Calculated properties

compound & symmetry & functional & result \\
\hline
BrNd3S8Si2 & C2/c, No. 15 & the study of doping limits (r²SCAN, against HSE06's band edges) & E_CBM − E_pin for n-type doping 0.77 eV; E_F − E_V at the p-type doping limit 0.72 eV \\
K2MgTe2 & Ibam, No. 72 & the study of doping limits (r²SCAN, against HSE06's band edges) & E_CBM − E_pin for n-type doping 0.226 eV; E_F − E_V at the p-type doping limit 0.16 eV \\
Sr3Al2O6 & R32 & the study of doping limits (r²SCAN, against HSE06's band edges) & E_CBM − E_pin for n-type doping 0.76 eV \\
AgLa3S7Sn & P63, No. 173 & the study of doping limits (r²SCAN+rVV10, against HSE06's band edges) & E_CBM − E_pin for n-type doping 1.055 eV \\